DFT results

- Na2Tl2B10O17 in C2/c, monoclinic: DFT-r2SCAN Na RMS displacement per axis at 298 K 0.135 Å, Tl RMS displacement per axis at 298 K 0.186 Å, B RMS displacement per axis at 298 K 0.106 Å, O RMS displacement per axis at 298 K 0.128 Å